First-principles data

AM05 predicts that a Hg(Al) center (next to 5 Al and 6 Cu) in η2-AlCu (1 of 15 replaced) (remark: doubtful: it includes the strain energy of another functional's geometry) has a substitution energy of 0.64 eV.